DFT results

| Compound | Space group | Method | Remark | Result |
|---|---|---|---|---|
| Ba5Si2N6 | P212121, no. 19 | r²SCAN | - | electronic permittivity 5.96; ionic permittivity 14.4; refractive index 2.44; birefringence 0.123; reflectance below the gap 0.175; electronic polarisability 36.5 Å³ per formula unit |
| C9H6N12S4Zn4 | R3m, no. 160 | HSE | - | electronic permittivity 3.09; refractive index 1.76; birefringence 0.189; reflectance below the gap 0.076; electronic polarisability 44.7 Å³ per formula unit |
| C4H8MnN2O6 | C2/c, no. 15 | r²SCAN+U+rVV10 and HSE06 | - | electronic permittivity 2.42; ionic permittivity 2.27; refractive index 1.56; birefringence 0.200; reflectance below the gap 0.047; electronic polarisability 15.6 Å³ per formula unit |
| RhAgCaF6 | P42nm, no. 102 | HSE | - | electronic permittivity 2.54; refractive index 1.59; birefringence 0.024; reflectance below the gap 0.052; electronic polarisability 10.8 Å³ per formula unit |
| NiCr2S4 | C2/m | r²SCAN and PBEsol+U | - | electronic permittivity 14.3; ionic permittivity 5.21; refractive index 3.78; birefringence 0.319; reflectance below the gap 0.339; electronic polarisability 22.0 Å³ per formula unit |
| K2NaFeO3 | Cmme | r²SCAN+U and HSE06 | - | electronic permittivity 3.00; refractive index 1.73; birefringence 0.048; reflectance below the gap 0.072; electronic polarisability 10.9 Å³ per formula unit; highest polar longitudinal frequency 734 cm-1 |
| NiBiF5 | C2/c, no. 15 | HSE | - | electronic permittivity 2.61; refractive index 1.61; birefringence 0.044; reflectance below the gap 0.055; electronic polarisability 8.87 Å³ per formula unit |
| double perovskite NbLa2LiO6 | - | HSE | - | electronic permittivity 4.31; refractive index 2.07; birefringence 0.042; reflectance below the gap 0.122; electronic polarisability 16.1 Å³ per formula unit |
| alpha-uranium tetrafluoride oxide | - | HSE | - | electronic permittivity 2.39; refractive index 1.54; birefringence 0.017; reflectance below the gap 0.046; electronic polarisability 7.35 Å³ per formula unit |
| iridium(III) fluoride (IrF3) | R-3c, no. 167 | HSE | - | electronic permittivity 3.58; refractive index 1.89; birefringence 0.060; reflectance below the gap 0.095; electronic polarisability 5.33 Å³ per formula unit |
| Sb4O5Cl2 | P21/c, no. 14 | r²SCAN and r²SCAN+rVV10 | - | electronic permittivity 4.76; refractive index 2.18; birefringence 0.105; reflectance below the gap 0.138; electronic polarisability 28.3 Å³ per formula unit; highest polar longitudinal frequency 880 cm-1 |
| ErNaO2 | R-3m, no. 166 | HSE | - | electronic permittivity 3.21; refractive index 1.79; birefringence 0.176; reflectance below the gap 0.080; electronic polarisability 5.41 Å³ per formula unit |
| SiTeS | P21/c, no. 14 | r²SCAN and r²SCAN+rVV10 | - | electronic permittivity 5.71; ionic permittivity 1.29; refractive index 2.39; birefringence 0.387; reflectance below the gap 0.168; electronic polarisability 12.7 Å³ per formula unit |
| YTlTe2 | R-3m, no. 166 | HSE | - | electronic permittivity 8.56; refractive index 2.93; birefringence 0.110; reflectance below the gap 0.241; electronic polarisability 23.3 Å³ per formula unit |
| NASICON-type CuTi2P3O12 | - | r²SCAN | has imaginary modes | electronic permittivity 4.70; refractive index 2.17; birefringence 0.388; reflectance below the gap 0.136; electronic polarisability 29.2 Å³ per formula unit; highest polar longitudinal frequency 1234 cm-1 |
| ScRbHBP2O9 | P-1, no. 2 | HSE | - | electronic permittivity 2.57; refractive index 1.60; birefringence 0.022; reflectance below the gap 0.054; electronic polarisability 15.2 Å³ per formula unit |
| wurtzite magnesium telluride | P63mc, no. 186 | r²SCAN and r²SCAN+rVV10 | - | electronic permittivity 4.96; ionic permittivity 2.27; refractive index 2.23; birefringence 0.022; reflectance below the gap 0.144; electronic polarisability 9.08 Å³ per formula unit |
| C6H4Cl2N2Ni | Pnma | HSE | - | electronic permittivity 2.91; refractive index 1.71; birefringence 0.216; reflectance below the gap 0.068; electronic polarisability 17.7 Å³ per formula unit |
| MoWGaO6 | Pc, no. 7 | HSE | - | electronic permittivity 6.15; refractive index 2.48; birefringence 0.128; reflectance below the gap 0.181; electronic polarisability 14.9 Å³ per formula unit |
| Pd(AsF6)2 | P-1 | r²SCAN+rVV10 and HSE06 | - | electronic permittivity 2.26; ionic permittivity 2.11; refractive index 1.50; birefringence 0.030; reflectance below the gap 0.041; electronic polarisability 13.0 Å³ per formula unit |
| VMgBiO5 | P21/c, no. 14 | r²SCAN | - | electronic permittivity 4.13; ionic permittivity 11.3; refractive index 2.03; birefringence 0.250; reflectance below the gap 0.116; electronic polarisability 13.6 Å³ per formula unit |
| TiP2S6 | Fdd2, no. 43 | HSE | - | electronic permittivity 5.06; refractive index 2.25; birefringence 0.508; reflectance below the gap 0.148; electronic polarisability 32.6 Å³ per formula unit |
| Ga2SbP | P-4m2, no. 115 | HSE | - | electronic permittivity 11.3; refractive index 3.36; birefringence 0.040; reflectance below the gap 0.294; electronic polarisability 17.8 Å³ per formula unit |
| AlGa2AsTe3 | Cm, no. 8 | r²SCAN and r²SCAN+rVV10 | - | electronic permittivity 9.80; ionic permittivity 2.60; refractive index 3.13; birefringence 0.041; reflectance below the gap 0.266; electronic polarisability 35.4 Å³ per formula unit |